Calculated properties

Calculations on a bilayer of PtSSe (S-Pt-Se from the bottom) on ZrS<sub>2</sub> in AbC CaB stacking (atomic planes listed from the bottom, A/B/C for anions, layers strained to share one in-plane unit cell) with optB86b-vdW (remark: not checked against measurements) yield a Δφ (electrostatic potential in vacuum, above minus below) of 835.7 mV.

With transition-state theory on ωB97M(2)//PBE0-D3(BJ), we obtain for the gas-phase reaction Cu(Me-amd)2 + H2O → Cu(OH)(Me-amd) + HMe-amd (Me-amd: N,N'-dimethylacetamidinato) (remark: not checked against measurements; the saddle lies below the separated products; the reactants first form a complex; the barrier from the reactants' complex may be much higher) a log10 k<sub>eff</sub> (s⁻¹) per molecule at 100 Pa co-reactant pressure and 200 °C of 2.1, a log10 k<sub>eff</sub> (s⁻¹) per molecule at 100 Pa co-reactant pressure and 300 °C of 2.2 and a log10 k<sub>eff</sub> (s⁻¹) per molecule at 100 Pa co-reactant pressure and 400 °C of 2.3.

With r2SCAN meta-GGA, we obtain for an O atom (bonded to 2 In, 1 Ga and 1 Zn; 2.85 Å from the defect) at an O vacancy holding two H (charge 0; as two H on metals; the missing O was bonded to 2 In and 2 Zn; nearest metals In at 2.0 Å, Zn at 2.1 Å, Zn at 2.2 Å, In at 2.9 Å and Ga at 3.1 Å) in amorphous 1:1:4 indium-gallium-zinc oxide (remark: such values missed their lab check; a learned potential made the glass) a ¹⁷O quadrupolar coupling constant C_Q of -1.67 MHz and a η<sub>Q</sub> of 0.50.

Calculations on Ta(NMe2)5 adsorbed on amorphous HfO2 with 6.7 F per nm² (undissociated, 0.84 molecules/nm²) with r2SCAN+rVV10 (remark: one small patch, and a learned potential made the glass; the surface is metastable, as it has a lower form; a bond of the surface opens) yield a net Bader charge of the adsorbate of 0.18 e and a ΔE<sub>vac</sub> on adsorption of -0.93 eV.

Calculations on initially bare rutile GeO2(110), after adsorbing 3.7 HBr per nm² (1.07 nm² cell) with r2SCAN+rVV10 (remark: sensitive to the slab's thickness) yield an average Bader charge, before surface modification, on surface O atoms that receive 1 added H of -1.23 e, an average Bader charge on surface O atoms with 1 added H, after surface modification of -1.25 e, a pre-modification average O–Ge back-bond distance (bonds that remain unbroken) at surface O sites that bind 1 added H of 1.787 Å and a mean bond distance from surface O carrying 1 added H to its back-bonded Ge neighbors, intact bonds, after modification of 1.918 Å.

With r2SCAN+rVV10, we obtain for the reaction F* + H* → HF(g) (recombinative desorption) at facing atoms of two dimer rows (Si-F and Si-H) on otherwise clean Si(001)-2×1 (2.36 nm² cell) a zero-point correction to the activation barrier of -0.14 eV.

With rev-vdW-DF2, we obtain for H<sub>2</sub> on Ru(0001) with 2.9 preadsorbed PF<sub>3</sub> per nm² (A = 1.02 nm²) (remark: this method missed its lab check on clean surfaces; it may split as it lands) a change in adsorbate binding energy from the clean surface (positive = weakened, negative = strengthened) of -0.01 eV.

With transition-state theory with Eckart tunneling on ωB97M-V//ωB97X-D3(BJ), we obtain for the gas-phase oxidative addition of N<sub>2</sub>H<sub>4</sub> to Rh(CH<sub>2</sub>CHCH<sub>2</sub>)(CO) to form Rh(CH<sub>2</sub>CHCH<sub>2</sub>)(NH<sub>2</sub>)<sub>2</sub>(CO) (remark: this method missed its lab check on rates; spin-contaminated; may be far slower at low pressure) a log₁₀ of the second-order rate constant (cm³ molecule⁻¹ s⁻¹) in the infinite-pressure limit at 100 °C of -25.5, a log₁₀ of the second-order rate constant (cm³ molecule⁻¹ s⁻¹) in the infinite-pressure limit at 200 °C of -23.2, a log₁₀ of the second-order rate constant (cm³ molecule⁻¹ s⁻¹) in the infinite-pressure limit at 300 °C of -21.6 and a log₁₀ of the second-order rate constant (cm³ molecule⁻¹ s⁻¹) in the infinite-pressure limit at 400 °C of -20.5.

Calculations on Pd at the Cd position (PdCd) in hawleyite (cadmium monosulfide) with r2SCAN with HSE06 band edges yield a highest stable charge state of 1 e and a lowest value of q among the stable charge states of -1 e.

With LAK on r2SCAN geometries, we obtain for an O atom (bonded to 1 In and 2 Ga at 1.82 to 2.14 Å) (the higher in coupling of 2 such) in a-In-Ga-O (cation ratio In:Ga = 1:5) (quenched sample no. 6, free of defects) (remark: such values missed their lab check; a learned potential made the glass) a ¹⁷O quadrupolar coupling constant C_Q of 5.90 MHz.

Calculations on the reaction Ir(cod)(Cp)* → Ir(cyclo[CCHCHCHCH])(cod)* + H* on Ir(211) precovered with 7.7 CO per nm² (1.82 nm² cell, cod: 1,5-cyclooctadiene) with rev-vdW-DF2 (remark: the saddle has no imaginary mode on a rigid slab; the barrier may be too low, as DFT didn't follow the whole path) yield a TS C···H distance (bond cleavage) of 1.23 Å, a Q<sub>ads</sub>^TS (Bader, net) of 0.44 e and a ΔZPE‡ (forward) of -0.06 eV.

With HSE06 on r2SCAN geometries, we obtain for an O atom (bonded to 1 Ga and 2 Zn; 3.51 Å from the defect) at an O vacancy (charge 0; the missing O was bonded to 2 Ga and 1 Zn; nearest metals Ga at 1.6 Å, Ga at 1.8 Å, Zn at 2.5 Å, Zn at 3.0 Å and Zn at 3.4 Å) in a-Ga-Zn-O (cation ratio Ga:Zn = 1:5) (remark: such values missed their lab check; a learned potential made the glass) a ¹⁷O quadrupolar coupling constant C_Q of 5.94 MHz.

Calculations on gaseous Co(acac)(C4H6) (name: (acetylacetonato)(butadiene)cobalt) with ωB97M-V//ωB97X-D3(BJ) (remark: a ground state's spin is unsure) yield a contribution of carbon 2p atomic orbitals to the molecular orbital holding the excess electron in the relaxed anion of 76 %, a contribution of cobalt 3d atomic orbitals to the molecular orbital holding the excess electron in the relaxed anion of 7 %, a contribution of cobalt 4s atomic orbitals to the molecular orbital holding the excess electron in the relaxed anion of 7 % and an rms radius of the anion orbital holding the extra electron after geometry relaxation of 2.0 Å.

Calculations on Si<sub>2</sub>H<sub>6</sub>_ad on the Si-terminated (112) facet of tetragonal WSi<sub>2</sub> in the presence of 14.5 preadsorbed silicon atoms per nm² (A = 1.24 nm²) with rev-vdW-DF2 (remark: this method missed its lab check on clean surfaces; the surface itself rearranges; the layer rearranges into a lower form than its reference; an adsorbed state may be short-lived; the search may have missed a lower arrangement of the layer) yield an adsorption energy, with more negative values meaning stronger binding of -0.65 eV and a change in adsorbate binding energy from the clean surface (positive = weakened, negative = strengthened) of -0.26 eV.

Calculations on an O atom (bonded to 2 In and 2 Zn; 3.15 Å from the defect) at interstitial H (charge -1; as H on metal; nearest metals Ga at 1.7 Å, Zn at 1.8 Å, Zn at 2.3 Å, Ga at 2.4 Å and Ga at 3.5 Å) in amorphous In-Ga-Zn oxide (In:Ga:Zn = 1:1:2) with HSE06 on r2SCAN geometries (remark: such values missed their lab check; a learned potential made the glass; usually not the lowest form at this charge) yield a ¹⁷O quadrupolar coupling constant C_Q of -4.67 MHz.

Calculations on the band of the rock of CH3 bonded to N (mixed with the N-C stretch of CH2 bonded to C and N; rock of CH3 bonded to C; the higher in wavenumber of 2 such; 3 modes per cell) at the reacting site after the step O-H* + Hf(NEtMe)4 → O-Hf(NEtMe)3* + HNEtMe on (OH + H)/Ge(100)-(2×1) with one pair on every dimer and all pairs oriented alike along the row (simulation cell of 1.3 nm²) with rev-vdW-DF2 (remark: the product may have lower forms) yield an ω<sub>harm</sub> (intensity-weighted mean) of 1209 cm^-1.

With r2SCAN meta-GGA, we obtain for one additional O atom incorporated in an amorphous Ti<sub>38</sub>B<sub>25</sub>N<sub>37</sub> matrix (in one cell, at the highest saddle of the easiest endless path, with nearby atoms B 1.49, B 1.69, B 1.73, Ti 2.04, Ti 2.61 Å away, without zero-point energy) (remark: not checked against measurements; for H in metallic glasses such barriers are mostly above the measured ones; a learned potential made the glass) an E<sub>a</sub> per atom for permeation from triplet O<sub>2</sub>(g) of -1.03 eV.

With optB88-vdW//rev-vdW-DF2, we obtain for the fragmentation of adsorbed C<sub>2</sub>H<sub>5</sub> into CH<sub>3</sub> and CH<sub>2</sub> adspecies on Al-terminated NiAl(100) (remark: not checked against measurements) a reaction energy with each species adsorbed separately of -0.67 eV.

Calculations on a Zn atom (neighbours O at 1.95, 1.98 and 2.08 Å; H at 1.76 Å; nearest metal Zn at 2.82 Å; 1.76 Å from the defect) at an O vacancy holding one H (charge 0; as H on metal; the missing O was bonded to 1 Ga and 3 Zn; nearest metals Zn at 1.8 Å, Zn at 2.0 Å, Ga at 2.2 Å, Zn at 2.5 Å and Zn at 3.2 Å) in amorphous In-Ga-Zn oxide (In:Ga:Zn = 1:3:6) with HSE06 on r2SCAN geometries (remark: not checked against measurements; a learned potential made the glass; the isotropic part lacks core polarization; this form is never the stable one in HSE06) yield an isotropic ⁶⁷Zn hyperfine coupling constant of 20.9 MHz, a principal ⁶⁷Zn hyperfine coupling constant of smallest magnitude of 19.2 MHz, a ⁶⁷Zn hyperfine coupling A<sub>yy</sub> (intermediate-magnitude principal value) of 19.6 MHz and a principal ⁶⁷Zn hyperfine coupling constant of largest magnitude of 24.1 MHz.

With r2SCAN meta-GGA, we obtain for decohesion at a (111) layer of titanium atoms substituting for cobalt in cobalt disilicide (CoSi<sub>2</sub>) [Fm-3m] (fluorite prototype, 2.05 Ti/nm² or 1 per 4 primitive cells in the plane, uncharged cell, cleavage between planes with d = 1.53 Å, Si outermost on both fracture surfaces) (remark: not checked against measurements) a change in rigid work of separation per Ti atom relative to the pure crystal of -0.68 eV, an ideal cleavage strength (rigid separation) of 29.6 GPa and a relative change in cohesive strength (peak traction) vs. the pure crystal of -3.8 %.

With r2SCAN meta-GGA, we obtain for an In atom (with a share of the trapped electrons; neighbours O at 2.12, 2.20, 2.34 and 2.50 Å; nearest metal Ga at 2.67 Å; 1.83 Å from the defect) at an O vacancy holding one H (charge -1; as H on metal; the missing O was bonded to 1 In, 1 Ga and 1 Zn; nearest metals Ga at 1.5 Å, In at 1.8 Å, Zn at 2.3 Å, In at 3.4 Å and Ga at 3.6 Å) in amorphous In-Ga-Zn oxide (In:Ga:Zn = 1:4:1) (remark: such values missed their lab check, which had only other elements; a learned potential made the glass; metals trap two of the electrons, and in HSE06 such forms are almost never as stable as charge +1) a C_Q(¹¹⁵In) of -392 MHz and a η<sub>Q</sub> of 0.81.

With rev-vdW-DF2 on r2SCAN+rVV10 geometries, we obtain for one H2O molecule in La<sub>2</sub>Si<sub>2</sub>O<sub>7</sub> (amorphous) (at one cell's bottleneck, in a ring of 2 La, 3 Si and 5 O atoms, centred 1.6 Å from the nearest atom of the undisturbed glass, closest contact H to O 1.39 Å) (remark: not checked against measurements; a learned potential made the glass; bonds of the glass change; for the intact gas, which may also react with the glass; a lower path may be missing) an activation energy for permeation, from the gas phase to the top of the easiest path through the glass of 1.14 eV and a percolation barrier for diffusion through the glass, measured from the deepest site of 2.02 eV.

With HSE06 hybrid DFT, we obtain for interstitial oxygen near the interface between amorphous Al<sub>2</sub>O<sub>3</sub> and the underlying amorphous In<sub>3</sub>GaZn<sub>2</sub>O<sub>8</sub> (1.3 Å from interface 1 in a-Al<sub>2</sub>O<sub>3</sub>, bonded to 2 O for q = +2 and to 3 Al for q = -2) (remark: one site in one model; includes a wider rearrangement of the stack; the defect moves or rebonds away from this site; not converged with the cell's size; its depth differs with its charge; this method missed its lab check) a (0/-2) charge transition level above the VBM of amorphous In<sub>3</sub>GaZn<sub>2</sub>O<sub>8</sub> of 1.75 eV, a separation between the amorphous In<sub>3</sub>GaZn<sub>2</sub>O<sub>8</sub> conduction-band edge and the 0/-2 trap level, E<sub>C</sub> − E<sub>t</sub> of 0.51 eV, a (0/-2) charge transition level above the VBM of amorphous Al<sub>2</sub>O<sub>3</sub> of 1.64 eV and a separation between the amorphous Al<sub>2</sub>O<sub>3</sub> conduction-band edge and the 0/-2 trap level, E<sub>C</sub> − E<sub>t</sub> of 3.79 eV.

With transition-state theory on RPBE with r2SCAN+rVV10's prefactor, we obtain for a Bi adatom on W(100) (remark: the same calculation in r2SCAN+rVV10 missed its lab check on barriers) an adatom hop rate per path along the easy diffusion direction at 25 °C of 0.16 s⁻¹, an adatom hop rate per path along the easy diffusion direction at 100 °C of 70 s⁻¹, an adatom hop rate per path along the easy diffusion direction at 250 °C of 75000 s⁻¹ and an adatom hop rate per path along the easy diffusion direction at 400 °C of 3.6e+06 s⁻¹.

With ωB97X-D3(BJ), we obtain for the ligand redistribution TaHI<sub>4</sub>(g) + SiH<sub>4</sub>(g) → TaH<sub>2</sub>I<sub>3</sub>(g) + SiH<sub>3</sub>I(g) a molar activation entropy from infinitely separated reactants along the singlet reaction path at 1 bar and 298 K of -147.4 J/(mol K) and a zero-point energy correction to the activation enthalpy from separated reactants (singlet pathway) of 6.1 kJ mol⁻¹.

Calculations on atomic N adsorbed on diamond(111), with one H on each top C atom (coverage of 1.14 × 10¹⁴ cm⁻²) with r2SCAN+rVV10 (remark: at best metastable, as a reacted form is lower in r2SCAN+rVV10) yield a net Bader charge of the adsorbate of -0.03 e, a ΔE<sub>vac</sub> on adsorption of 0.09 eV and an absolute net spin population of the adsorbate from Hirshfeld analysis of 2.90 Bohr magnetons.

With ωB97X-D3(BJ), we obtain for a reaction intermediate of Hf(CH<sub>3</sub>)<sub>2</sub>Cl<sub>2</sub> + Al(CH<sub>3</sub>)<sub>3</sub> → Hf(CH<sub>3</sub>)<sub>3</sub>Cl + Al(CH<sub>3</sub>)<sub>2</sub>Cl (ligand exchange, gas phase) (2S+1 = 1, bonds present: old and new, off-path structure) a Hf–Cl distance (bond broken in the reaction) of 2.61 Å, a bond order (Mayer) of the Hf–Cl bond broken on going from reactants to products of 0.51, an Al–C distance (bond broken in the reaction) of 2.03 Å, a bond order (Mayer) of the Al–C bond broken on going from reactants to products of 0.79, a Hf–C distance (bond formed in the reaction) of 2.59 Å and a Mayer bond index of the Hf-C bond that the reaction creates of 0.37.

With optB88-vdW//rev-vdW-DF2, we obtain for the reaction Co(iPr-dad)2* → Co(iPr-dad)* + iPr-dad* on Co/Si-terminated CoSi(100) precovered with 2.6 CH3 per nm² (1.56 nm² cell, iPr-dad: 1,4-diisopropyl-1,4-diazabutadiene) (remark: the same calculation in rev-vdW-DF2 missed its lab check on clean surfaces' barriers; any barrier to entering the layer is left out; no saddle, and the path may rise further) an E<sub>a</sub>,app along the proposed path (gas-phase reactant as reference) of -0.41 eV.

With HSE06 ΔSCF on r2SCAN geometries, we obtain for an O atom (neighbours Zn at 1.97 Å (which has 4 O), Ga at 1.99 Å (4 O), Zn at 2.02 Å (4 O), Zn at 2.03 Å (4 O); 3.78 Å from the defect) at an O vacancy with one H 4.0 Å away (charge -1; as H on metal; the missing O was bonded to 1 Ga and 2 Zn; the metals nearest to the vacant site are Zn at 1.4 Å, Zn at 1.7 Å, Ga at 2.1 Å, Ga at 3.1 Å and Zn at 3.2 Å) in a-Ga-Zn-O (cation ratio Ga:Zn = 1:2) (remark: not checked against measurements; a learned potential made the glass; metals trap two of the electrons, and in HSE06 such forms are almost never as stable as charge +1; without the cell's charged background, about 0.2 eV higher per unit of positive charge) an O 1s core-level binding energy shift relative to the O average in the defect-free film of -0.07 eV.

Calculations on the •Ge≡Ge3 defect near the Al<sub>2</sub>O<sub>3</sub>/Ge(001) interface (0.6 Å into the Ge from interface 2, the lower (001) face of Ge against Al2O3, total charge 0, reaction: among the atoms of Ge• + HCl, a step that breaks O-Al, Al-Cl, O-H and Al-Cl and forms Ge-Cl, Ge-H and Al-O) with r2SCAN + transition-state theory with a kT/h prefactor (remark: one path at one site in one model; a more direct path may be much lower; more than one step, with one saddle converged; not checked against measurements) yield a lg(k<sub>f</sub>/s⁻¹), ZPE-corrected, at 125 °C of -20.3, a lg(k<sub>f</sub>/s⁻¹), ZPE-corrected, at 400 °C of -6.5, a log10(k<sub>reverse</sub> [s⁻¹]) at 125 °C, incl. ZPE of 4.0 and a log10(k<sub>reverse</sub> [s⁻¹]) at 400 °C, incl. ZPE of 7.9.

Calculations on gaseous GaMe3(py) (name: trimethyl(pyridine)gallium) with binary-encounter-Bethe (BEB) theory on Hartree-Fock orbitals with an ωB97M-V threshold (remark: not checked against measurements) yield a σ<sub>ion</sub> (total, electron impact, 10 eV) of 0.341 Å², a σ<sub>ion</sub> (total, electron impact, 12 eV) of 1.27 Å², a σ<sub>ion</sub> (total, electron impact, 15 eV) of 3.55 Å², a σ<sub>ion</sub> (total, electron impact, 20 eV) of 8.62 Å², a σ<sub>ion</sub> (total, electron impact, 30 eV) of 16.1 Å² and a σ<sub>ion</sub> (total, electron impact, 50 eV) of 22.5 Å².

With HSE06 hybrid DFT, we obtain for Sn at the Sb position (SnSb) in Al<sub>4</sub>Sb<sub>3</sub>As [P-43m] (ordered structure, atoms exchanged with the bulk elements) (remark: not converged with the cell's size; not checked against measurements) a ΔE<sub>f</sub>(q = 0) with the Fermi energy at the VBM of 1.64 eV.